First-principles data

DFT-r2SCAN run on CdMg3S3Te (space group P3m1) finished: electron effective mass m* = 0.24 m_e
DFT (LDA) run on HfZrO4 (space group Pmmm) finished: electron effective mass m* = 0.73 m_e
DFT-PBE run on ordered Sc0.25Ga0.5Al0.25N (space group Pm, #6) finished: electron effective mass m* = 0.27 m_e
GFN1-xTB (tight binding) run on W4Se7Te (space group P3m1), +2% biaxial strain in the (0001) plane finished: electron effective mass m* = 0.71 m_e